Formula & Case & Method & Remark & Ea,app (from the gas-phase reactant) [eV] \\
\hline
elementary step CH3CH2OH* → CH2CH2OH* + H* on CH2CHCH2-covered Mo(110) with 2.7 preadsorbed CH2CHCH2 per nm² & lateral cell area: 1.12 nm² & optB88-vdW//rev-vdW-DF2 & the same calculation in rev-vdW-DF2 missed its lab check on clean surfaces' barriers; any barrier to entering the layer is left out & 0.00 \\
elementary step (CH3)3CNH2* → CH3C(CH2)(CH3)NH2* + H* on CH2CHCHCH2-covered Ru(0001) with 2.0 preadsorbed CH2CHCHCH2 per nm² & lateral cell area: 1.02 nm² & r²SCAN+rVV10//rev-vdW-DF2 & the same calculation in rev-vdW-DF2 missed its lab check on clean surfaces' barriers; any barrier to entering the layer is left out & -0.48 \\